crystal & space group & case & theory & remark & result \\
\hline
CaCd$_{4}$Te$_{5}$ & P3m1 & (10$\bar{1}$0) surface plane & r2SCAN+rVV10 & - & surface energy per unit area 0.3 J/m² \\
Sr7Hf(BO3)6 & R-3 & (11-20) surface & HSE06, as a correction to r2SCAN & about 1.2 eV more on a face of like energy & electron affinity χ calculated with HSE06 -0.74 eV; IP (HSE06, most stable facet) 5.25 eV \\
CdAl$_{4}$As$_{4}$S & R3m & - & HSE06 & - & theoretical direct gap E$_{g}$^dir 2.42 eV; theoretical SOC-corrected band gap 2.14 eV \\
Ag$_{2}$HgSiSe$_{3}$S & Cm & neutral missing sulfur atom (V$_{\mathrm{S}}$) & HSE06 & - & vacancy-induced Δμ$_{tot}$ 0.00 μB \\
Bi$_{15}$InO$_{24}$ & P1 & - & r2SCANh & - & net magnetization 0.0 μ_B/atom \\
Ba$_{8}$Sr$_{23}$ZrO$_{32}$ & P4/mmm & - & PBE0 & - & crystal density 5.37 g/cm³; ΔE vs. competing phases 101 meV atom⁻¹ \\
Dy$_{2}$Mn$_{12}$P$_{7}$ & P$\bar{6}$ & - & r2SCAN+rVV10 & - & cell volume per atom 14 Å^3/atom \\
SrCr10O15 & Cmce & - & r2SCAN+U & - & bulk modulus K 174 GPa \\
ZrVP & Pnma & - & r2SCAN & - & bulk modulus K 185 GPa \\
PbTi$_{9}$O$_{20}$ & C2/m & - & the study of doping limits (r2SCAN, against HSE06's band edges) & - & depth of the n-type pinning level below the bottom of the conduction band 1.27 eV \\
Cu2MgGeTe4 & I-42m & - & HSE06 & - & net magnetization 0.0 μ_B/atom \\
Ta$_{2}$MnFe$_{3}$ & P6$_{3}$/mmc & - & r2SCAN & - & formation enthalpy -0.1 eV per atom \\
MgZn$_{3}$S$_{4}$ & P$\bar{4}$3m & face: (1 1 1) & r2SCAN+rVV10, with faces that a learned potential relaxed and DFT didn't & - & energy of formation of a 5 nm nanocrystal based on surface slabs optimised with an ML potential instead of DFT -1.014 eV per atom \\
Ta$_{2}$Be$_{3}$Al & P6$_{3}$/mmc & (20$\bar{2}$1) surface plane & r2SCAN & - & surface energy per unit area 2.7 J/m² \\
LaAu$_{5}$Cd & I$\bar{4}$m2 & (110) surface plane, slab: large & RPBE & - & RPBE adsorption energy of O -0.47 eV; *OOH adsorption energy ΔE from RPBE 2.45 eV; ΔE(*O) − ΔE(*OOH) (GGA-RPBE) -2.92 eV \\
Zr$_{3}$VFe$_{8}$ & R3m & - & r2SCAN & - & cell volume per atom 14 Å^3/atom \\
Bi$_{3}$PtTa$_{12}$O$_{36}$ & P1 & - & r2SCAN & - & formation enthalpy -2.7 eV per atom \\
CdZn$_{2}$S$_{3}$ & Cmc2$_{1}$ & - & DD-RSH-CAM with spin-orbit coupling & - & theoretical band gap 3.5 eV \\
TbY$_{2}$Ni & Pnma & (031) surface plane & r2SCAN & - & work function φ 3.4 eV \\
WSiO$_{5}$ & Pnma & - & r2SCAN & - & cell volume per atom 14 Å^3/atom \\
MgNi$_{3}$P$_{2}$ & C2/m & - & PBEsol & - & crystal density 5.88 g/cm³; ΔE vs. competing phases -3 meV atom⁻¹; electronic DOS g(E$_{F}$) 0.46 per eV per atom \\
BaTaO$_{3}$ & Pm$\bar{3}$m & (211) surface plane & r2SCAN & - & surface energy per unit area 1.3 J/m² \\
Y$_{6}$Al$_{3}$O & Cmc2$_{1}$ & - & r2SCAN & - & surface energy γ of the lowest-energy face in its most stable termination 0.94 J/m²; work function of the most stable termination of the lowest-energy surface 3.11 eV \\
Zr$_{4}$CuAl & P4/mmm & (103) surface plane & RPBE & - & *CO adsorption energy ΔE from RPBE -2.92 eV \\
Hf$_{4}$C$_{3}$O & Cmmm & (201) surface plane & r2SCAN & - & work function φ 2.8 eV \\
MgSc$_{2}$O$_{4}$ & Fd$\bar{3}$m & - & PBE0 & - & cell volume per atom 12 Å^3/atom \\
Nb$_{3}$W$_{5}$ & R$\bar{3}$m & slab: large & RPBE & - & RPBE adsorption energy of O -2.07 eV \\
AgHg2InTe4 & I-42m & - & r2SCAN & - & cell volume per atom 35 Å^3/atom \\
HfTaSe & P4/nmm & - & r2SCAN+D4 & - & crystal density 12.02 g/cm³; ΔE vs. competing phases 434 meV atom⁻¹; electronic DOS g(E$_{F}$) 0.67 per eV per atom \\
Ta$_{2}$N & P4$_{2}$/mnm & (310) surface plane & r2SCAN & - & surface energy per unit area 2.6 J/m² \\
Rh$_{3}$CuZn$_{4}$ & I4/mmm & - & RPBE & - & RPBE adsorption energy of H -0.33 eV; *OH adsorption energy ΔE from RPBE 0.13 eV \\
NbAu & P4/nmm & (110) surface & r2SCAN & - & work function φ 4.7 eV \\